At the PBEsol on HSE06 geometries level, the point defect Cd_Zr in monoclinic zirconium(IV) oxide (space group P2₁/c, No. 14) (charge -1, spin 1/2, about C1 symmetry, nucleus: Zr with 7 O at 2.06 to 2.29 Å, 2.15 Å from the atom with the most spin) (remark: this charge is never the stable one; the isotropic part is numerically unsure by about 3 MHz; the isotropic part lacks core polarization) shows an isotropic hyperfine parameter a for zirconium-91 of 8.36 MHz.